ωB97X-D3(BJ) predicts that gaseous TaCl4(NH2)⁻ (doublet, anion of: amidotetrachlorotantalum) has a widest Cl–Ta–N angle of 115 degrees. ωB97X-D3(BJ) predicts that gaseous TaCl3(NMe2) (name: trichloro(dimethylamido)tantalum) has a widest Cl–Ta–N angle of 119 degrees. ωB97X-D3(BJ) gives gaseous Ta(NtBu)Cl3⁺ (doublet, cation of: (tert-butylimido)trichlorotantalum) a widest Cl–Ta–N angle of 108 degrees.